Calculated properties

Calculations on a beryllium interstitial defect (Beᵢ) in orthorhombic nickel digermanide in No. 64 with r²SCAN yield a change of the cell's net moment with one Be atom added of 0.00 μB. Calculations on a beryllium interstitial defect (Beᵢ) in orthorhombic Hg₂CdTe₂S in No. 36 with r2SCAN+rVV10 yield a change of the cell's net moment with one Be atom added of 0.00 μB.